Simulation summary

HSE06 on r²SCAN+rVV10 geometries run on polar orthorhombic ZrO2 (No. 29) with Al on 12.5% of cation sites, filling adjacent cation planes perpendicular to the b axis one after another, and compensating vacancies on 3.12% of O sites, free of stress, Zr28Al4O62 per cell, coherent 180° polarization switching through the tetragonal (t) phase (remark: not checked against measurements; the polar phase is strongly distorted; the tetragonal structure is distorted; the reversed state isn't stable) finished: barrier to reach the tetragonal phase = 3.3 meV per formula unit